Simulation summary

W(110) with a terrace F density of 3.5 per nm², etch step *WF3 + *F → WF4(g) (the W is an adatom, and takes F from the terrace), cell area 1.13 nm² / RPBE//r2SCAN+rVV10 (remark: not checked against measurements; a structure isn't fully relaxed) / overall barrier including desorption (largest rise from any state to a later one): 3.42 eV
the gas-phase dissociative electron attachment e⁻ + SnH2Et → SnHEt + H⁻ / CCSD(T)//ωB97X-D3(BJ) (remark: not checked against measurements) / thermochemical threshold Eth(0 K): 1.28 eV
gas-phase dissociation Si(OH)(OMe)2⁺ → Si(OH)(OMe) + OCH3⁺ (rearranged) / ωB97M-V//ωB97X-D3(BJ) (remark: not checked against measurements) / energy of dissociation at 0 K: 3.64 eV
a-SiO2 slab with 4.1 surface OH per nm², reaction WF6 → WF5* + F* at a full inhibitor layer of bis(dimethylamino)dimethylsilane (bound by SiMe2(NMe2)2 + H* → SiC4H12N* + C2H7N; 2.1 per nm²), less one molecule per cell,, supercell area of 1.45 nm² / rev-vdW-DF2//r2SCAN+rVV10 (remark: not checked against measurements; one patch of a glass that a learned potential made; the reference layer relaxed to a lower form; the slab has a lower form) / transition-state level, with the zero of energy at the separated reactants: 1.54 eV / ΔE‡ (from the adsorbed state): 1.86 eV / TS energy on the inhibited surface relative to that on the uninhibited surface, each at its best site: 1.00 eV